First-principles data

MoNb2Zn (P4/mmm, tetragonal), Zn-site Cu (CuZn), 10% Cu doping
functional: DFT-HSE06
D(E) averaged from about 0.4 eV below to about 0.4 eV above E_F: 0.408 states/eV per atom

C2FeU (P4/nmm, tetragonal), U-site Zr (ZrU), substitution level 1/8
functional: DFT-HSE06
D(E) averaged from about 0.4 eV below to about 0.4 eV above E_F: 0.398 states/eV per atom

As4CaY2Zr (P2/m, monoclinic), Ca-site La (LaCa), substitution level 1/4
functional: DFT-PBEsol
substitution energy: -0.72 eV

Zn3Al (R-3m), (11-20) surface, 8.4 Å film
functional: DFT (LDA)
work function Φ: 4.12 eV

C8HfTa7 (P2/m, monoclinic), neutral Hf on the Ta site (HfTa) (site 1 of 5), supercell size: 32 atoms, reference: pure elements
functional: PET-OMat-S (machine-learned potential)
energy of formation: -0.96 eV

Mo8NbW3 (Cmmm, orthorhombic), (010) surface, 14.1 Å thick layer
functional: r²SCAN+SOC
surface energy: 3.68 J/m²

Au2Ca (Imma, orthorhombic)
functional: DFT-PBEsol
D(E) averaged from about 0.4 eV below to about 0.4 eV above E_F: 0.334 states/eV per atom

211 MAX phase AlCTa2, Al-site Mn (MnAl), 25% Mn doping
functional: DFT-HSE06
D(E) averaged from about 0.4 eV below to about 0.4 eV above E_F: 0.260 states/eV per atom

Ba3In2Pd7, slab cut parallel to the (100) plane, thickness: approx. 14 Å, indexing: ordered cell, substitution: Ga for outermost In
functional: v2-sregTM
theoretical bandgap: 0.00 eV

Co5IrTiV5 (Cm, monoclinic)
functional: DFT-r2SCAN
cell volume per atom: 12.6 Å³ per atom

TaMo2S3Se3 (Cm), sheet, 1 layer
functional: r²SCAN+D3(BJ)
mean NN distance: 2.461 Å
out-of-plane distance between the outermost atoms: 3.381 Å
cell parameter a: 3.307 Å
unit cell dimension b: 17.13 Å

CrRh10V (Cm, monoclinic)
functional: DFT-PBEsol
D(E) averaged from about 0.4 eV below to about 0.4 eV above E_F: 1.126 states/eV per atom
ΔE_mix vs. P-62m CrRh5 and P-62m VRh5: -2.020 meV/atom

GeNi2 (P63/mmc, hexagonal), Ge-site Bi (BiGe), substitution level 1/12
functional: r²SCAN+SOC
D(E) averaged from about 0.4 eV below to about 0.4 eV above E_F: 0.569 states/eV per atom

BiBr6KNa2 (R3, rhombohedral), neutral Na vacancy (VNa) (site 2 of 2), supercell of 30 atoms
functional: SCAN+rVV10
theoretical widest DOS gap near the Fermi level E_F: 3.729 eV
theoretical energy gap between occupied and unoccupied states: 0.000 eV

Al2Np (Fd-3m, cubic), neutral interstitial N (N(i)), supercell of 24 atoms
functional: DFT (LDA)
D(E) averaged from about 0.4 eV below to about 0.4 eV above E_F: 1.613 states/eV per atom
electron spin polarization in an energy window around E_F: 22.42 %
net magnetic moment of the simulation cell (spin only): 13.98 μ_B
maximum site-projected spin moment: 1.625 μ_B

cubic BaF2, Ba-site Cs (CsBa), substitution level 1/8
functional: WC
net magnetic moment of the simulation cell (spin only): 1 μ_B
maximum site-projected spin moment: 0.076 μ_B

Al2InN4Sc (C2/m, monoclinic)
functional: DFT-r2SCAN
theoretical smallest valence-to-conduction band gap at the same k-point: 2.500 eV

Cl2Cs2F2Pb (I4/mmm, tetragonal), (100) surface, 12.2 Å thick layer
functional: N12-SX
theoretical smallest valence-to-conduction band gap at the same k-point: 4.759 eV

AgAl2AuO4 (P-6m2, hexagonal)
functional: r²SCAN-L
theoretical widest DOS gap near the Fermi level E_F: 0.688 eV
theoretical energy gap between occupied and unoccupied states: 0.688 eV

K2RuO2F4 (C2/m), neutral H interstitial, 36-atom cell
functional: DFT-r2SCAN
maximum atomic displacement in the host lattice: 0.187 Å

Y2LuScO6 (P-6m2)
functional: MACE-MPA-0 (machine-learned potential)
E_form: -3.70 eV/atom

AsSb2Sn3 (I4/mmm, tetragonal)
functional: DFT (LDA)
D(E) averaged from about 0.2 eV below to about 0.2 eV above E_F: 0.467 states/eV per atom

AlIn3Pt4Ta4 (P-43m, cubic)
functional: PET-OMat-S (machine-learned potential)
Hill-averaged shear modulus G_H: 62.92 GPa
Young's modulus (Voigt–Reuss–Hill average): 167.4 GPa
largest normal-mode wavenumber at the simulation cell's Brillouin-zone center: 292.8 cm⁻¹
ΔE_mix vs. F-43m TaPtAl and F-43m TaPtIn: 3.844 meV/atom
Poisson's ratio (Voigt–Reuss–Hill average): 0.331
polycrystalline longitudinal elastic wave velocity v_l: 4.376 km/s

GaPt2Zr2 (C2/c, monoclinic), (010) surface, 8.4 Å thick layer
functional: r²SCAN+SOC
D(E) averaged from about 0.2 eV below to about 0.2 eV above E_F: 0.775 states/eV per atom